Task: estimate the GGA-PBE result for LiInOTe (Pmm2) (-2.25% biaxial strain in the (001) plane, other dimensions held).
Answer: mean distance to the nearest neighbour 2.285 Å

Q: What does r²SCAN give for Sn$_4$Ge$_3$C (P-43m) (+2.4% axial strain in the [111] direction) (remark: doubtful)?
A: The density of states within about 0.2 eV of the Fermi level is 0.093 states/eV per atom.